{"formula": "CdBa2TeO6", "sg": "R-3, No. 148", "case": "(0001) in-plane biaxial strain of +2.4%", "xc": "DFT-r2SCAN", "lowest optical phonon at the zone centre (negative if imaginary) [cm⁻¹]": 79.70, "mean electronic relative permittivity": 4.175, "long-wavelength refractive index (mean over directions)": 2.043}
{"formula": "Cd2MgGe3As6", "sg": "C2, No. 5", "xc": "optB86b-vdW", "density of states within about 0.4 eV of the Fermi level [states/eV per atom]": 0.217}
{"formula": "In2AlP2As", "sg": "P-3m1", "xc": "DFT-PBEsol", "bulk modulus [GPa]": 86}
{"formula": "AlGa2ScN4", "sg": "Cmmm, No. 65", "case": "+3% biaxial strain in (010), no Poisson relaxation", "xc": "GW (G0W0 from r2SCAN)", "theoretical band gap [eV]": 1.1}